First-principles data

We ran DFT-LDA on RbAlS2 (Ama2) (remark: doubtful) and found that its hole eff. mass (directional harmonic avg.) is 2.426 m₀.
When W3TeO12 (R-3) is calculated with r2SCAN meta-GGA, the hole eff. mass (directional harmonic avg.) is 5.768 m₀, the median energy of optical excitations is 4.824 eV and the excess enthalpy over a mechanical mixture of R-3c TeO3 and R-3c WO3 is -1.585 meV/atom.
When BaHAt (P4/nmm) is calculated with r2SCAN+SOC, the hole eff. mass (directional harmonic avg.) is 0.520 m₀.
We ran r2SCAN meta-GGA on Pb3S2Se (Immm) (remark: doubtful) and found that its hole eff. mass (directional harmonic avg.) is 0.143 m₀.
We ran TM on Ga2Mg2S2Se3 (P-3m1) and found that its hole eff. mass (directional harmonic avg.) is 0.557 m₀.
We ran r2SCAN+rVV10 on a sheet of PbO (Pnma) (4 layers) and found that its hole eff. mass (directional harmonic avg.) is 2.308 m₀.
When AgAl2In3Se8 (P-4) is calculated with DFT (PBEsol), the hole eff. mass (directional harmonic avg.) is 0.869 m₀, the G_VRH is 16.60 GPa, the Hill Young's modulus EH is 42.78 GPa, the highest Γ-point phonon frequency of the simulation cell is 383.2 cm⁻¹, the excess enthalpy over a mechanical mixture of P-42m AgIn5Se8 and P-42m AgAl5Se8 is -3.658 meV/atom and the VRH Poisson's ratio is 0.288.
When Cu2Y2O2SeS (Imma) is calculated with DFT (PBEsol), the hole eff. mass (directional harmonic avg.) is 0.676 m₀, the G_VRH is 42.21 GPa, the Hill Young's modulus EH is 110.5 GPa, the highest Γ-point phonon frequency of the simulation cell is 600.6 cm⁻¹, the excess enthalpy over a mechanical mixture of P4/nmm YCuOSe and P4/nmm YCuOS is 3.832 meV/atom and the VRH Poisson's ratio is 0.309.
When a sheet of kermesite (Sb2OS2) (2 layers) is calculated with BLYP+D3, the hole eff. mass (directional harmonic avg.) is 1.741 m₀.
When a sheet of ZnLiCl3 (Cmc2_1) (2 layers) is calculated with rVV10, the hole eff. mass (directional harmonic avg.) is 4.469 m₀.
We ran DFT (PBEsol) on Cs3GaF6 (R-3) (remark: doubtful) and found that its hole eff. mass (directional harmonic avg.) is 5.194 m₀.
We ran N12 on Tl5LaTe4 (C2/m) and found that its hole eff. mass (directional harmonic avg.) is 0.551 m₀.
When NbTaSc2O8 (Cm) is calculated with r2SCAN meta-GGA (remark: doubtful), the hole eff. mass (directional harmonic avg.) is 7.338 m₀.
We ran DFT (PBEsol) on Cd4Sr3BaSb4Br4 (Pm) (remark: doubtful: the gap is so narrow that the bands may be inverted) and found that its hole eff. mass (directional harmonic avg.) is 0.240 m₀.
When HgSbTeI (Cm) is calculated with DFT-LDA, the hole eff. mass (directional harmonic avg.) is 0.430 m₀.
We ran optPBE-vdW on Zn5TeS2Se2 (P1) and found that its hole eff. mass (directional harmonic avg.) is 0.294 m₀.
When a sheet of TeAsCl (P3m1) (1 layer) is calculated with r2SCAN+D3(BJ), the hole eff. mass (directional harmonic avg.) is 0.858 m₀.
When AgBiBaSSe2 (Cmcm) is calculated with r2SCAN meta-GGA, the hole eff. mass (directional harmonic avg.) is 0.409 m₀.
When VTeI (P21/m) is calculated with MVS (remark: doubtful), the hole eff. mass (directional harmonic avg.) is 1.434 m₀.
When Al3PAs2 (P6_3mc) is calculated with mBEEF, the hole eff. mass (directional harmonic avg.) is 0.366 m₀.
We ran DFT (PBEsol) on Zn3S2Te (P6_3mc) (remark: doubtful: the gap is so narrow that the bands may be inverted) and found that its hole eff. mass (directional harmonic avg.) is 0.270 m₀.
We ran DFT (PBEsol) on Ga3BP4 (Pmm2) and found that its hole eff. mass (directional harmonic avg.) is 0.235 m₀, its G_VRH is 65.11 GPa, its Hill Young's modulus EH is 159.8 GPa, its VRH Poisson's ratio is 0.227, its empirical Vickers hardness estimate is 9.831 GPa and its polycrystalline longitudinal elastic wave velocity vl is 6.756 km s⁻¹.
When Sn3SSe5 (P31m) is calculated with rev-vdW-DF2, the hole eff. mass (directional harmonic avg.) is 0.643 m₀, the G_VRH is 18.67 GPa, the Hill Young's modulus EH is 47.04 GPa, the c11 is 101.0 GPa, the c12 is 28.28 GPa and the c13 is 16.59 GPa.
We ran DFT-LDA on Pb4GeTe5 (I4) (remark: doubtful) and found that its hole eff. mass (directional harmonic avg.) is 0.156 m₀.